| Compound | Space group | Method | Bulk modulus K [GPa] |
|---|---|---|---|
| cubic gold vanadium telluride (Au3VTe4) | P-43m, no. 215 | DFT-r2SCAN | 30 |
| hexagonal scandium nitride (Sc2N) | P6_3mc, no. 186 | DFT-PBEsol | 105 |
| MnZnP2O7 | C2 | DFT-r2SCAN | 134 |
| TaVSn2 | I4mm | DFT-PBEsol | 112 |
| LiCaCoH6 | F-43m | DFT (LDA) | 55 |
| Ta2Ti3Ir | R-3m | DFT-PBEsol | 192 |
| tetragonal Y2SiAlC | P4/mmm, no. 123 | DFT-PBEsol | 103 |
| tetragonal GeMoO4 | I4_1md, no. 109 | MACE-MPA-0 (machine-learned potential) | 200 |
| rhombohedral Cd4Hg3S6Se | R3m, no. 160 | PET-MAD-S 1.6+D3(BJ) (machine-learned potential) | 59 |
| TiVGe | I4/mmm | HSEsol | 179 |
| rhombohedral SrLaPSe | R3m, no. 160 | PET-MAD-S 1.6 (machine-learned potential) | 52 |
| hexagonal Sr-Pt-Ga compound SrPtGa | P6_3/mmc, no. 194 | DFT-PBEsol | 68 |
| trigonal lithium lutetium arsenide (Li3LuAs2) | P-3m1, no. 164 | PET-MAD-S 1.6 (machine-learned potential) | 58 |
| monoclinic Ta3Nb3As3Sb2P | C2, no. 5 | PET-OMat-S (machine-learned potential) | 156 |
| orthorhombic ordered In0.25Al0.25Ga0.5Sb | Amm2, no. 38 | PET-OMAD-S (machine-learned potential) | 48 |
| In3Ga3Sb5As | P3m1 | PET-OMat-S (machine-learned potential) | 40 |
| Zr3Bi2 | R-3m | DFT-PBEsol | 80 |
| orthorhombic Hf-Sc-Co-Ni compound HfScCoNi | Amm2, no. 38 | SevenNet-0 (machine-learned potential) | 118 |
| tetragonal copper zinc bromide (Cu2ZnBr4) | P-42m, no. 111 | PBEsol+D3(BJ)-ATM | 34 |
| monoclinic At2Cl | C2, no. 5 | DFT (LDA) | 15 |
| 2H-YCuO2 | P63/mmc | DFT-r2SCAN | 127 |
| tetragonal Ti-Rh-Al compound TiRh4Al3 | P4/mmm, no. 123 | DFT-HSE06 | 219 |
| rhombohedral barium palladium selenide (Ba2PdSe) | R-3m, no. 166 | MACE-MPA-0 (machine-learned potential) | 32 |
| MgGa2Se4 | I-42m | PET-MAD-S 1.6 (machine-learned potential) | 40 |
| tetragonal Cs5AuO2Se | P4/mmm, no. 123 | DFT-PBEsol | 22 |
| trigonal MgAs2O6 | P-31m, no. 162 | DFT (LDA) | 155 |
| rhombohedral Mo-Ag compound MoAg2 | R-3m, no. 166 | EAM (force field) | 107 |
| trigonal Cu-Pt compound Cu2Pt3 | P-3m1, no. 164 | MACE-MPA-0 (machine-learned potential) | 157 |
| rhombohedral ordered Sn0.2Ge0.8 | R3m, no. 160 | GFN1-xTB (tight binding) | 65 |
| tetragonal magnesium cadmium zinc selenide (Mg2Cd3ZnSe6) | P-4m2, no. 115 | PET-MAD-S 1.6 (machine-learned potential) | 50 |
| tetragonal Y-Hf-Ru-Ir compound YHfRuIr | I4/mmm, no. 139 | DFT-HSE06 | 170 |
| trigonal iridium silicide (Ir3Si2) | P-3m1, no. 164 | DFT-PBEsol | 267 |